First-principles data

Calculations on a neutral S-on-Au antisite defect (S_{Au}) in hexagonal V4AuC2S [No. 187] (32-atom cell, from the pure elements) with HSE06 (remark: doubtful: it includes the strain energy of another functional's geometry) yield an E_f of -0.34 eV.